* Ga(CH2)(CH3)2···OH complex in the exit channel of the gas-phase abstraction reaction between Ga(CH3)3 and atomic oxygen, triplet spin state: PW6B95-D3(BJ)//ωB97X-D3(BJ) (remark: not checked against measurements) relative enthalpy ΔH at 298 K (isolated reactants taken as zero) -158.4 kJ/mol
* the reactant complex of the gas-phase protolysis WO(OH)3Cl + H2O → WO(OH)4 + HCl, singlet: PW6B95-D3(BJ)//ωB97X-D3(BJ) (remark: not checked against measurements) relative enthalpy ΔH at 298 K (isolated reactants taken as zero) -50.5 kJ/mol
* the reactant complex of the gas-phase oxidative addition PtCl2(CO) + Cl2 → PtCl4(CO), singlet: PBE0-D3(BJ)//ωB97X-D3(BJ) (remark: not checked against measurements) relative enthalpy ΔH at 298 K (isolated reactants taken as zero) -74.6 kJ/mol
* intermediate of the gas-phase ligand exchange Ni(EtCp)2 + Al(CH3)3 → Ni(EtCp)(CH3) + Al(EtCp)(CH3)2, multiplicity = 3, bonds present: both old and new: r²SCAN-D4//ωB97X-D3(BJ) (remark: not checked against measurements) relative enthalpy ΔH at 298 K (isolated reactants taken as zero) 4.1 kJ/mol
* product complex of the gas-phase protolysis ScCp3 + CH3OH → Sc(CH3O)Cp2 + CpH, multiplicity: singlet: ωB97M-V//ωB97X-D3(BJ) (remark: not checked against measurements) relative enthalpy ΔH at 298 K (isolated reactants taken as zero) -82.9 kJ/mol
* encounter complex of WBr5 and CH3CH(CH3)OH in the gas-phase protolysis yielding W(CH3CH(CH3)O)Br4 and HBr, multiplicity = 2: PW6B95-D3(BJ)//ωB97X-D3(BJ) (remark: not checked against measurements; strong spin-orbit coupling is left out) relative enthalpy ΔH at 298 K (isolated reactants taken as zero) -81.4 kJ/mol
* intermediate formed when HfCl4 undergoes gas-phase ligand exchange with Ga(CH3)3 to yield Hf(CH3)Cl3 and Ga(CH3)2Cl, singlet, not on the pathway, new bonds present alongside those to be cleaved: PBE0-D3(BJ)//ωB97X-D3(BJ) (remark: not checked against measurements) relative enthalpy ΔH at 298 K (isolated reactants taken as zero) -39.5 kJ/mol
* encounter complex of RuF5 and (CH3)3CNH2 in the gas-phase protolysis yielding Ru((CH3)3CNH)F4 and HF, on the quartet potential energy surface: r²SCAN-D4//ωB97X-D3(BJ) (remark: not checked against measurements) relative enthalpy ΔH at 298 K (isolated reactants taken as zero) -239.8 kJ/mol
* product complex for the gas-phase protonolysis reaction YCl3 + HI → YCl2I + HCl, multiplicity: singlet: PBE0-D3(BJ)//ωB97X-D3(BJ) (remark: not checked against measurements) relative enthalpy ΔH at 298 K (isolated reactants taken as zero) -59.6 kJ/mol
* product-side complex of the gas-phase protolysis Nb(N(CH3)2)5 + HI = Nb(N(CH3)2)4I + HN(CH3)2, multiplicity: singlet: PBE0-D3(BJ)//ωB97X-D3(BJ) (remark: not checked against measurements) relative enthalpy ΔH at 298 K (isolated reactants taken as zero) -142.5 kJ/mol
* gas-phase adduct of Al(NH2)2Cl with NH3 preceding protonolysis to Al(NH2)3 and HCl, multiplicity: singlet: PBE0-D3(BJ)//ωB97X-D3(BJ) (remark: not checked against measurements) relative enthalpy ΔH at 298 K (isolated reactants taken as zero) -103.5 kJ/mol
* gas-phase adduct of Nb(CH3O)5 with N2H4 preceding protonolysis to Nb(NH2NH)(CH3O)4 and CH3OH, multiplicity: singlet: PW6B95-D3(BJ)//ωB97X-D3(BJ) (remark: not checked against measurements) relative enthalpy ΔH at 298 K (isolated reactants taken as zero) -65.9 kJ/mol
* reactant complex (RC) of the oxidative addition Mo(CO)5(g) + H2S(g) → MoH(SH)(CO)5(g), multiplicity: singlet: ωB97M-V//ωB97X-D3(BJ) (remark: not checked against measurements) relative enthalpy ΔH at 298 K (isolated reactants taken as zero) -94.3 kJ/mol
* the product complex of the gas-phase ligand exchange Hf(N(CH3)2)4 + SiH2Cl2 → Hf(N(CH3)2)3Cl + SiH2ClN(CH3)2, singlet: r²SCAN-D4//ωB97X-D3(BJ) (remark: not checked against measurements) relative enthalpy ΔH at 298 K (isolated reactants taken as zero) -131.7 kJ/mol
* reactant complex of the gas-phase ligand exchange MoCp2Cl2 + AlCl3 → MoCpCl3 + AlCpCl2, multiplicity: singlet: PW6B95-D3(BJ)//ωB97X-D3(BJ) (remark: not checked against measurements; spin-contaminated) relative enthalpy ΔH at 298 K (isolated reactants taken as zero) -159.3 kJ/mol
* product complex of the gas-phase silylation Ni(CH2CHCH2)Cp + Si2Cl6 → Ni(SiCl3)Cp + SiCl3CH2CHCH2, multiplicity: singlet: PBE0-D3(BJ)//ωB97X-D3(BJ) (remark: not checked against measurements) relative enthalpy ΔH at 298 K (isolated reactants taken as zero) -119.5 kJ/mol
* product complex for the gas-phase protonolysis reaction RuCl2(CO)3 + HI → RuClI(CO)3 + HCl, multiplicity: singlet: PW6B95-D3(BJ)//ωB97X-D3(BJ) (remark: not checked against measurements) relative enthalpy ΔH at 298 K (isolated reactants taken as zero) -96.9 kJ/mol
* product complex of the gas-phase ligand exchange Ni(CH2CHCH2)Cp + SiH2I2 → NiCpI + SiH2ICH2CHCH2, multiplicity: singlet: PBE0-D3(BJ)//ωB97X-D3(BJ) (remark: not checked against measurements) relative enthalpy ΔH at 298 K (isolated reactants taken as zero) -68.6 kJ/mol
* reactant complex of the gas-phase ligand exchange TaCp(CO)4 + AlCl3 → TaCl(CO)4 + AlCpCl2, multiplicity: singlet: PBE0-D3(BJ)//ωB97X-D3(BJ) (remark: not checked against measurements) relative enthalpy ΔH at 298 K (isolated reactants taken as zero) -75.9 kJ/mol
* product complex of the gas-phase ligand exchange Rh(acac)(cod) + SiH2I2 → Rh(cod)I + SiH2IOC(CH3)(CHC(CH3)(O)), singlet; acac: acetylacetonate, cod: 1,5-cyclooctadiene: PW6B95-D3(BJ)//ωB97X-D3(BJ) (remark: not checked against measurements) relative enthalpy ΔH at 298 K (isolated reactants taken as zero) -106.1 kJ/mol
* entrance-channel complex of the gas-phase NiHCl + AlH3 → NiH2 + AlH2Cl exchange reaction, triplet spin state: PW6B95-D3(BJ)//ωB97X-D3(BJ) (remark: not checked against measurements) relative enthalpy ΔH at 298 K (isolated reactants taken as zero) -170.7 kJ/mol
* the reactant complex of the gas-phase ligand exchange NbF5 + SiCl(CH3)3 → NbClF4 + SiF(CH3)3, singlet: PBE0-D3(BJ)//ωB97X-D3(BJ) (remark: not checked against measurements) relative enthalpy ΔH at 298 K (isolated reactants taken as zero) -37.4 kJ/mol
* the reactant complex of the gas-phase protolysis WH2Cp2 + CH3CH2OH → WH(CH3CH2O)Cp2 + H2, singlet: r²SCAN-D4//ωB97X-D3(BJ) (remark: not checked against measurements) relative enthalpy ΔH at 298 K (isolated reactants taken as zero) -30.0 kJ/mol
* the product complex of the gas-phase protolysis Ti(N(CH3)2)3Cp + N2H4 → Ti(N(CH3)2)2(NH2NH)Cp + HN(CH3)2, singlet: PW6B95-D3(BJ)//ωB97X-D3(BJ) (remark: not checked against measurements) relative enthalpy ΔH at 298 K (isolated reactants taken as zero) -48.1 kJ/mol